SiH3Cl adsorbed on α-cristobalite SiO2(101) with 4.9 × 10¹⁴ single silanols per cm², molecular adsorption, coverage 0.61 nm⁻² | HSE06-D3//r²SCAN+rVV10 (remark: the same calculation in r2SCAN+rVV10 missed its lab check) | adsorption energy (negative if bound) -0.46 eV